DFT results

r²SCAN+rVV10 gives Sn₃FeGe₈Te₁₂ in P1 a ΔEf of -0.06 eV per atom.

r2SCAN predicts that RuNiNd₂O₆ in P2₁/c has a ΔEf of -2.47 eV per atom.

r2SCAN gives the ZnCu₃Li₂(011̄2) surface in R3̄m a WF of 3.82 eV.

r²SCAN+U, scaled to measurement gives rosiaite-type calcium metaantimonate a r2SCAN+U-derived photon energy of Mn(II) emission of 2.45 eV.